First-principles data

According to r²SCAN+rVV10, cubic AuBaCaSb in F-43m, cubic has a bandgap pressure coefficient α_P of -25.4 meV/GPa, a computed volume deformation potential of the band gap a_V of 1.08 eV, a computed hydrostatic deformation potential of the lowest direct gap (dE/d ln V) of 1.32 eV and an incompressibility K of 42.5 GPa.

According to r²SCAN+rVV10, C6H8N2O4S in P21/m has a bandgap pressure coefficient α_P of -43.2 meV/GPa, a computed volume deformation potential of the band gap a_V of 0.64 eV, a computed hydrostatic deformation potential of the lowest direct gap (dE/d ln V) of 0.19 eV and an incompressibility K of 14.8 GPa.

At the DFT (r2SCAN) level, Y2Ag3SbSe6 in C2/m shows a bandgap pressure coefficient α_P of -19.1 meV/GPa, a computed volume deformation potential of the band gap a_V of 1.15 eV, a computed hydrostatic deformation potential of the lowest direct gap (dE/d ln V) of 0.22 eV and an incompressibility K of 60.4 GPa.

According to DFT (r2SCAN), triclinic La4O12Zr3 in P-1, triclinic has a bandgap pressure coefficient α_P of 15.2 meV/GPa, a computed volume deformation potential of the band gap a_V of -2.32 eV, a computed hydrostatic deformation potential of the lowest direct gap (dE/d ln V) of -2.37 eV and an incompressibility K of 153 GPa.

At the DFT (r2SCAN) level, cubic Ag3FO4S in P-43m, cubic shows a bandgap pressure coefficient α_P of -6.3 meV/GPa, a computed volume deformation potential of the band gap a_V of 0.47 eV, a computed hydrostatic deformation potential of the lowest direct gap (dE/d ln V) of -0.53 eV and an incompressibility K of 74.0 GPa.

At the DFT (r2SCAN) level, orthorhombic NaP2S6Sc in Fdd2, orthorhombic shows a bandgap pressure coefficient α_P of -72.2 meV/GPa, a computed volume deformation potential of the band gap a_V of 1.04 eV, a computed hydrostatic deformation potential of the lowest direct gap (dE/d ln V) of 0.16 eV and an incompressibility K of 14.3 GPa.

According to DFT (r2SCAN), tetragonal Al2CoFe2RhTi2 in P-4m2, tetragonal has a bandgap pressure coefficient α_P of 0.3 meV/GPa, a computed volume deformation potential of the band gap a_V of -0.06 eV, a computed hydrostatic deformation potential of the lowest direct gap (dE/d ln V) of -0.11 eV and an incompressibility K of 209 GPa.

According to r²SCAN+rVV10, monoclinic C14H10Cl4Fe2N8 in P21/c, monoclinic has a bandgap pressure coefficient α_P of -10.3 meV/GPa, a computed volume deformation potential of the band gap a_V of 0.21 eV, a computed hydrostatic deformation potential of the lowest direct gap (dE/d ln V) of 0.16 eV, a log-log slope of magnetic moment versus volume of -0.01 and an incompressibility K of 20.2 GPa.